{"compound": "Ir3Rh2(110) surface", "space_group": "I4/mmm", "system": "3.8 Å thick", "method": "vdW-DF", "electronic DOS in a window of about ±0.2 eV centered on the Fermi energy [states/eV per atom]": 1.966}
{"compound": "B3H8K", "space_group": "Cmcm", "system": "neutral potassium vacancy, 72-atom supercell, referenced to the pure elements", "method": "LAK", "remark": "doubtful: it includes the strain energy of another functional's geometry", "ΔEf [eV]": 5.72}
{"compound": "LaTe3Zr(110) surface", "space_group": "C2/m", "system": "7.8 Å thick", "method": "N12", "electronic DOS in a window of about ±0.2 eV centered on the Fermi energy [states/eV per atom]": 0.596}
{"compound": "Al8NiZr2", "space_group": "P4/mmm", "system": "neutral aluminum vacancy (site 3 of 3), 44-atom supercell, referenced to the pure elements", "method": "PET-OMAD-S (machine-learned potential)", "ΔEf [eV]": 1.31}
{"compound": "Cs2AgAuCl6", "space_group": "I4/mmm", "method": "HSE06", "remark": "doubtful: two programs disagree under PBEsol", "CBM effective mass [m_e]": 0.78}
{"compound": "Pt2RhY", "space_group": "P4/mmm", "method": "HISS", "electronic DOS in a window of about ±0.4 eV centered on the Fermi energy [states/eV per atom]": 0.640}
{"compound": "Sc5Ag4In", "space_group": "P4/mmm", "system": "(110) surface, 9.6 Å film", "method": "r2SCAN", "WF [eV]": 3.74}
{"compound": "AsGa4N3", "space_group": "Pm", "system": "neutral gallium-on-arsenic antisite, 32-atom supercell, referenced to the pure elements", "method": "r2SCAN", "ΔEf [eV]": 0.81}
{"compound": "chalcopyrite CuInSe2", "space_group": "I-42d", "system": "bromine on the selenium site, 1 in every 16 substituted", "method": "r2SCAN", "ΔE_sub [eV]": 0.95}
{"compound": "As2Hg", "space_group": "P-3m1", "method": "PBEsol", "a [angstrom]": 3.699, "cell length c [angstrom]": 5.663, "density [g cm⁻³]": 8.672, "mean NN distance [angstrom]": 2.705, "min. internuclear distance [angstrom]": 2.546}
{"compound": "Ag4Zr(001) surface", "space_group": "Immm", "system": "14.5 Å thick", "method": "PBEsol", "WF [eV]": 3.61}
{"compound": "chalcopyrite AgAlTe2", "system": "tungsten on the aluminum site, 1 in every 8 substituted", "method": "SCAN", "net spin magnetic moment per cell [μ_B]": 1, "highest spin magnetic moment among all atomic sites [μ_B]": 0.833}